Simulation summary

Within r2SCAN meta-GGA, an O atom (neighbours Ga at 1.87 Å (which has 5 O), In at 2.04 Å (4 O), In at 2.07 Å (6 O); 2.73 Å from the defect) at interstitial H (charge -1; as H on metal; nearest metals Ga at 1.6 Å, In at 2.0 Å, In at 3.3 Å, Ga at 3.4 Å and Ga at 3.5 Å) in amorphous In-Ga oxide (In:Ga = 1:5) (remark: not checked against measurements; a learned potential made the glass; usually not the lowest form at this charge; without the cell's charged background, about 0.2 eV higher per unit of positive charge; with the core hole its sign may differ) is found to have an O 1s XPS binding energy shift (initial-state approximation) referenced to the mean of all O sites in the defect-free film of -0.13 eV and an O 1s BE shift (initial state only, same atom, defective minus pristine) of -0.27 eV.
An O atom (bonded to 1 In and 3 Zn; 3.64 Å from the defect) at an O vacancy (charge +2; the missing O was bonded to 4 Zn; nearest metals Zn at 2.1 Å, Zn at 2.4 Å, Zn at 2.5 Å, Zn at 3.1 Å and Zn at 3.2 Å) in amorphous In-Zn oxide (In:Zn = 1:5) was studied in r2SCAN meta-GGA (remark: not checked against measurements; a learned potential made the glass; includes a lasting rearrangement of the glass; without the cell's charged background, about 0.2 eV higher per unit of positive charge; with the core hole its sign may differ), where its O 1s XPS binding energy shift (initial-state approximation) referenced to the mean of all O sites in the defect-free film equals 0.42 eV and its O 1s BE shift (initial state only, same atom, defective minus pristine) equals 0.69 eV.
An O atom (bonded to 2 In, 1 Ga and 1 Zn; 3.62 Å from the defect) at an O vacancy (charge +2; the missing O was bonded to 2 In, 1 Ga and 1 Zn; nearest metals Zn at 2.3 Å, Ga at 2.3 Å, In at 2.4 Å, In at 2.4 Å and Zn at 3.7 Å) in a-InGaZnO4 obtained at a quenching rate of 3 K ps⁻¹ was studied in r2SCAN meta-GGA (remark: not checked against measurements; a learned potential made the glass; without the cell's charged background, about 0.2 eV higher per unit of positive charge; with the core hole its sign may differ), where its O 1s XPS binding energy shift (initial-state approximation) referenced to the mean of all O sites in the defect-free film equals 0.38 eV and its O 1s BE shift (initial state only, same atom, defective minus pristine) equals 0.23 eV.
Within r2SCAN meta-GGA, an O atom (bonded to 1 Ga and 2 Zn; 3.13 Å from the defect) at interstitial H (charge -1; as a hydroxyl; nearest metals Zn at 2.4 Å, Ga at 2.4 Å, Ga at 2.4 Å, Zn at 2.5 Å and Ga at 2.6 Å) in a-GaZnO (Ga:Zn = 2:1) (remark: not checked against measurements; a learned potential made the glass; metals trap two of the electrons; includes a lasting rearrangement of the glass; without the cell's charged background, about 0.2 eV higher per unit of positive charge; with the core hole its sign may differ) is found to have an O 1s XPS binding energy shift (initial-state approximation) referenced to the mean of all O sites in the defect-free film of -0.31 eV and an O 1s BE shift (initial state only, same atom, defective minus pristine) of 0.28 eV.
An O atom (bonded to 2 In and 2 Ga; 3.27 Å from the defect) at an O vacancy holding one H (charge +1; as H on metal; the missing O was bonded to 1 In, 1 Ga and 1 Zn; nearest metals Ga at 1.7 Å, In at 2.0 Å, Zn at 3.2 Å, Ga at 3.2 Å and In at 3.7 Å) in amorphous In-Ga-Zn-O (In:Ga:Zn = 3:2:1) was studied in r2SCAN meta-GGA (remark: not checked against measurements; a learned potential made the glass; includes a lasting rearrangement of the glass; without the cell's charged background, about 0.2 eV higher per unit of positive charge; with the core hole its sign may differ), where its O 1s XPS binding energy shift (initial-state approximation) referenced to the mean of all O sites in the defect-free film equals 0.48 eV and its O 1s BE shift (initial state only, same atom, defective minus pristine) equals 0.17 eV.
Within r2SCAN meta-GGA, an O atom (bonded to 2 In and 1 Zn; 3.23 Å from the defect) at interstitial H (charge +1; as a hydroxyl; nearest metals Zn at 2.5 Å, In at 2.6 Å, In at 2.6 Å, In at 2.7 Å and In at 3.1 Å) in a-InZnO (In:Zn = 1:1) (remark: not checked against measurements; a learned potential made the glass; includes a lasting rearrangement of the glass; without the cell's charged background, about 0.2 eV higher per unit of positive charge; with the core hole its sign may differ) is found to have an O 1s XPS binding energy shift (initial-state approximation) referenced to the mean of all O sites in the defect-free film of -0.24 eV and an O 1s BE shift (initial state only, same atom, defective minus pristine) of -0.20 eV.
Within r2SCAN meta-GGA, an O atom (neighbours Zn at 1.90 Å (which has 5 O), Zn at 1.94 Å (4 O), Zn at 1.95 Å (4 O)) in amorphous Ga-Zn oxide (Ga:Zn = 1:1) (defect-free, quenched sample 5) (remark: not checked against measurements; a learned potential made the glass) is found to have an O 1s XPS binding energy shift (initial-state approximation) referenced to the mean of all O sites in the defect-free film of -0.51 eV.
An O atom (neighbours Ga at 1.84 Å (which has 4 O), Zn at 1.91 Å (4 O), Zn at 2.02 Å (4 O); 3.53 Å from the defect) at an O vacancy holding one H (charge -1; as H on metal; the missing O was bonded to 4 Zn; nearest metals Zn at 1.6 Å, Zn at 1.8 Å, Zn at 1.8 Å, Zn at 2.5 Å and Zn at 3.4 Å) in a-GaZnO (Ga:Zn = 1:5) was studied in r2SCAN meta-GGA (remark: not checked against measurements; a learned potential made the glass; metals trap two of the electrons, and in HSE06 such forms are almost never as stable as charge +1; without the cell's charged background, about 0.2 eV higher per unit of positive charge; with the core hole its sign may differ), where its O 1s XPS binding energy shift (initial-state approximation) referenced to the mean of all O sites in the defect-free film equals -0.56 eV and its O 1s BE shift (initial state only, same atom, defective minus pristine) equals -0.74 eV.
Within r2SCAN meta-GGA, an O atom (bonded to 2 In and 2 Zn; 2.79 Å from the defect) at interstitial H (charge -1; as H on metal; nearest metals Zn at 1.6 Å, Zn at 1.8 Å, Zn at 3.0 Å, Zn at 3.6 Å and Ga at 3.7 Å) in amorphous In-Ga-Zn-O (In:Ga:Zn = 3:1:2) (remark: not checked against measurements; a learned potential made the glass; usually not the lowest form at this charge; includes a lasting rearrangement of the glass; without the cell's charged background, about 0.2 eV higher per unit of positive charge; with the core hole its sign may differ) is found to have an O 1s XPS binding energy shift (initial-state approximation) referenced to the mean of all O sites in the defect-free film of -0.17 eV and an O 1s BE shift (initial state only, same atom, defective minus pristine) of -0.21 eV.
Within r2SCAN meta-GGA, an O atom (bonded to 3 In; 3.25 Å from the defect) at interstitial H (charge -1; as H on metal; nearest metals In at 1.8 Å, In at 2.6 Å, In at 2.9 Å, In at 3.0 Å and In at 3.1 Å) in amorphous In-Ga-Zn oxide (In:Ga:Zn = 10:1:1) (remark: not checked against measurements; a learned potential made the glass; the structure isn't a minimum in HSE06; usually not the lowest form at this charge; without the cell's charged background, about 0.2 eV higher per unit of positive charge; with the core hole its sign may differ) is found to have an O 1s XPS binding energy shift (initial-state approximation) referenced to the mean of all O sites in the defect-free film of -0.33 eV and an O 1s BE shift (initial state only, same atom, defective minus pristine) of -0.21 eV.
Within r2SCAN meta-GGA, an O atom (bonded to 4 In; 2.90 Å from the defect) at interstitial H (charge -1; as H on metal; nearest metals Zn at 1.7 Å, In at 1.8 Å, Zn at 2.7 Å, Zn at 2.8 Å and Zn at 3.0 Å) in amorphous In-Ga-Zn-O (In:Ga:Zn = 2:1:3) (remark: not checked against measurements; a learned potential made the glass; usually not the lowest form at this charge; includes a lasting rearrangement of the glass; without the cell's charged background, about 0.2 eV higher per unit of positive charge; with the core hole its sign may differ) is found to have an O 1s XPS binding energy shift (initial-state approximation) referenced to the mean of all O sites in the defect-free film of -0.25 eV and an O 1s BE shift (initial state only, same atom, defective minus pristine) of 0.13 eV.
An O atom (bonded to 2 Ga and 1 Zn; 3.79 Å from the defect) at interstitial H (charge +1; as a hydroxyl; nearest metals Zn at 2.3 Å, Zn at 2.4 Å, Ga at 2.6 Å, Zn at 2.7 Å and Zn at 3.1 Å) in a-GaZnO (Ga:Zn = 1:2) was studied in r2SCAN meta-GGA (remark: not checked against measurements; a learned potential made the glass; includes a lasting rearrangement of the glass; without the cell's charged background, about 0.2 eV higher per unit of positive charge; with the core hole its sign may differ), where its O 1s XPS binding energy shift (initial-state approximation) referenced to the mean of all O sites in the defect-free film equals -0.09 eV and its O 1s BE shift (initial state only, same atom, defective minus pristine) equals 0.04 eV.
Within r2SCAN meta-GGA, an O atom (bonded to 3 In; to 4 In without the defect; 3.02 Å from the defect) at an O vacancy holding one H (charge -1; as H on metal; the missing O was bonded to 3 In; nearest metals In at 2.0 Å, In at 2.1 Å, In at 2.3 Å, In at 3.1 Å and In at 3.3 Å) in amorphous In-Ga-Zn oxide (In:Ga:Zn = 4:1:1) (remark: not checked against measurements; a learned potential made the glass; metals trap two of the electrons, and in HSE06 such forms are almost never as stable as charge +1; includes a lasting rearrangement of the glass; without the cell's charged background, about 0.2 eV higher per unit of positive charge; with the core hole its sign may differ) is found to have an O 1s XPS binding energy shift (initial-state approximation) referenced to the mean of all O sites in the defect-free film of -0.24 eV and an O 1s BE shift (initial state only, same atom, defective minus pristine) of -0.11 eV.
Within r2SCAN meta-GGA, an O atom (bonded to 1 In, 1 Ga and 1 Zn; 2.70 Å from the defect) at an O vacancy (charge +2; the missing O was bonded to 1 In, 2 Ga and 1 Zn; nearest metals In at 2.2 Å, Ga at 2.3 Å, Ga at 2.3 Å, Zn at 2.4 Å and Ga at 3.2 Å) in amorphous In-Ga-Zn-O (In:Ga:Zn = 1:2:1) (remark: not checked against measurements; a learned potential made the glass; includes a lasting rearrangement of the glass; without the cell's charged background, about 0.2 eV higher per unit of positive charge; with the core hole its sign may differ) is found to have an O 1s XPS binding energy shift (initial-state approximation) referenced to the mean of all O sites in the defect-free film of 0.62 eV and an O 1s BE shift (initial state only, same atom, defective minus pristine) of 0.65 eV.